DFT results

Crystal & System & Method & Remark & d$_{33}$ [pm/V] & d$_{31}$ [pm/V] & d$_{32}$ [pm/V] & d$_{15}$ [pm/V] & d$_{24}$ [pm/V] & Substrate-clamped piezoelectric response d33,f along c [pm/V] \\
\hline
polar o-ZrO$_2$ co-doped on the cation sublattice with Gd (6.25%) and Nb (6.25%) & stress-free, one quasi-random Zr28Gd2Nb2O64 cell, single domain, axis 1 the long one and 3 along the polarization as counted from fluorite & DFT (LDA) & not checked against measurements & -3.9 & -0.9 & -2.9 & -2.0 & 10.1 & -5.28 \\
HfO$_2$:Cr (Pca2₁, 6.25% cation-site substitution, 1.56% of O sites vacant for charge balance) & stress-free, one quasi-random Hf30Cr2O63 cell, single domain, axis 1 the long one and 3 along the polarization as counted from fluorite & DFT-PBEsol & not checked against measurements & -2.6 & -2.3 & -1.4 & -3.0 & 6.5 & -3.81 \\